Q: What does HSE give for Be2CdHgSe4 [No. 82]?
A: The computed lowest direct band-gap energy E_dir is 2.234 eV.

Task: estimate the HSE result for Sc2RuCu2 [No. 139].
Answer: cell volume per atom 15.8 Å³/atom

Q: What does TASK give for Li2YAlO4 [No. 121]?
A: The harmonic average of the effective mass of holes over crystal directions is 2.209 m0.

Task: estimate the GFN1-xTB (tight binding) result for Si3GeSn2 [No. 119].
Answer: minimum optical phonon frequency ω_min at the Γ point (imaginary modes negative) 27.61 cm⁻¹

Q: What does PET-OMAD-S (machine-learned potential) give for CdZn4Se4Te [No. 8]?
A: The minimum optical phonon frequency ω_min at the Γ point (imaginary modes negative) is 45.65 cm⁻¹.

Q: What does r2SCAN+SOC give for RuCu7 [No. 123]?
A: The cell volume per atom is 11.8 Å³/atom.

Task: estimate the LDA result for YNiB2 [No. 38].
Answer: minimum optical phonon frequency ω_min at the Γ point (imaginary modes negative) 152.1 cm⁻¹

Q: What does PET-OMat-S+D3(BJ) (machine-learned potential) give for AlGeSe [No. 166]?
A: The bulk modulus K is 35 GPa.

Task: estimate the r²SCAN result for Li2PbSe3 [Imm2].
Answer: enthalpy of formation -0.82 eV atom⁻¹

Q: What does HSE give for Sr2Rh [No. 225]?
A: The Fermi-surface average of v_F is 4.148 10⁵ m/s.

Task: estimate the PET-OMAD-S (machine-learned potential) result for CsScSe2 [No. 164].
Answer: minimum optical phonon frequency ω_min at the Γ point (imaginary modes negative) 52.30 cm⁻¹

Q: What does r²SCAN give for strontium hafnate [No. 148] ((0001)-plane biaxial strain: +2%)?
A: The strain energy E_s is 11.03 meV atom⁻¹ and the ⟨σ_∥⟩ (tension positive) is 5.887 GPa.